First-principles data

[r²SCAN+U] Fe6AlTi4O20As in C2: largest atom-resolved magnetic moment = 3.89 Bohr magnetons, μ0M = 0.00 T, min(E_non-FM) − EFM = -47 meV per magnetic atom